Computed values

r2SCAN predicts that the (100) surface plane of Sc2IrIn intermetallic [Fm-3m] has a surface energy of 0.89 J/m².

r2SCAN+rVV10 gives the (101) surface of Er4O4S3 [Amm2] (remark: may be polar) a surface energy of 1.23 J/m².

r2SCAN predicts that the (10-12) surface plane of vanadium chromium boride (VCrB4) [P6/mmm] has a surface energy of 2.28 J/m².

r2SCAN+rVV10 predicts that the (11-2) surface plane of lithium silver chloride (LiAgCl4) [C2/c] has a surface energy of 0.26 J/m².

r2SCAN+rVV10 gives the (111) surface of ScB3O6 [C2] a surface energy of 0.69 J/m².

r2SCAN gives Zr4C3O(010) surface [Cmmm] a surface energy of 1.65 J/m².

r2SCAN gives the (001) surface of CaMnGe [P4/nmm] a surface energy of 0.52 J/m².

r2SCAN gives Hf4BN3(01-18) surface [R-3m] a surface energy of 1.61 J/m².

r2SCAN predicts that the (010) surface plane of praseodymium nickel germanide (Pr2Ni3Ge5) [Ibam] (no spin) has a surface energy of 1.05 J/m².

r2SCAN+rVV10 gives the (10-17) surface of Ta6C3N [R3] a surface energy of 3.47 J/m².

r2SCAN predicts that the (100) surface plane of holmium aluminum germanide (Ho2Al2Ge3) [C2/m] has a surface energy of 0.89 J/m².

r2SCAN gives the (0001) surface plane of CaLaZn10 intermetallic [P6/mmm] a surface energy of 1.19 J/m².